Simulation summary

Hafnium replacing indium (Hf(In)) in InAs (q = +1) was studied in PBEsol (remark: the host's gap nearly or wholly closes in this functional), where its on-site force constant of Hf (in any direction) equals 12.4 eV/Å².

Substitutional hafnium (Hf(Si)) in Si (neutral, Hf relaxed off-center) was studied in HSE06 (remark: from a small supercell, whose images affect the defect strongly), where its on-site force constant of Hf (softest direction) equals 4.9 eV/Å², its on-site force constant of Hf (intermediate direction) equals 17.5 eV/Å² and its on-site force constant of Hf (stiffest direction) equals 17.5 eV/Å².

Hafnium replacing gallium (Hf(Ga)) in GaInZnO4 (R3m, No. 160) (ordered host, defect in charge state +1) was studied in PBEsol (remark: its small supercell probably lowers the symmetry), where its on-site force constant of Hf (softest direction) equals 23.9 eV/Å², its on-site force constant of Hf (intermediate direction) equals 33.4 eV/Å² and its on-site force constant of Hf (stiffest direction) equals 33.4 eV/Å².

Hafnium replacing beryllium (Hf(Be)) in wurtzite BeO (P6_3mc, No. 186) (q = +2) was studied in r2SCAN (remark: rough, as an atom is too loosely held to be harmonic), where its on-site force constant of Hf (softest direction) equals 33.2 eV/Å², its on-site force constant of Hf (intermediate direction) equals 44.3 eV/Å² and its on-site force constant of Hf (stiffest direction) equals 44.3 eV/Å².

Within PBEsol, Hf on Ga's site in beta-Ga2O3 (C2/m) (octahedral Ga site, charge +1) is found to have an on-site force constant of Hf (softest direction) of 19.5 eV/Å², an on-site force constant of Hf (intermediate direction) of 25.1 eV/Å² and an on-site force constant of Hf (stiffest direction) of 28.6 eV/Å².

Hafnium replacing germanium (Hf(Ge)) in zinc-blende GeSi (F-43m, No. 216) (ordered approximant, charge state 0, Hf in its relaxed off-site position) was studied in r2SCAN, where its on-site force constant of Hf (softest direction) equals 4.8 eV/Å², its on-site force constant of Hf (intermediate direction) equals 17.5 eV/Å² and its on-site force constant of Hf (stiffest direction) equals 17.5 eV/Å².

Hafnium replacing silicon (Hf(Si)) in beta-Si3N4 (P6_3/m, No. 176) (charge state q = 0) was studied in r2SCAN, where its on-site force constant of Hf (softest direction) equals 29.1 eV/Å², its on-site force constant of Hf (intermediate direction) equals 36.1 eV/Å² and its on-site force constant of Hf (stiffest direction) equals 43.2 eV/Å².

Hafnium replacing carbon (Hf(C)) in 3C-SiC (relaxed off-site Hf, interstitial–vacancy-like configuration, defect charge +2) was studied in HSE06 (remark: from a small supercell, whose images affect the defect strongly), where its on-site force constant of Hf (softest direction) equals 28.2 eV/Å², its on-site force constant of Hf (intermediate direction) equals 39.8 eV/Å² and its on-site force constant of Hf (stiffest direction) equals 39.8 eV/Å².